Within HSE06 on r2SCAN+rVV10 geometries, antipolar orthorhombic Hf₀.₅Zr₀.₅O₂ (space group Pbca) in which lanthanum and gadolinium substitute for 3.12% and 3.12% of the cations, respectively, and 1.56% of the oxygen sites are left empty to compensate (fully relaxed Hf₁₅Zr₁₅LaGdO₆₃ supercell, one special quasi-random structure) (remark: not checked against measurements; 4f levels left out) is found to have a HOMO energy relative to the polar Pca2_1 phase, anion-aligned of -0.09 eV and a conduction band minimum relative to that of the polar Pca21 phase (aligned at the anions) of 0.26 eV.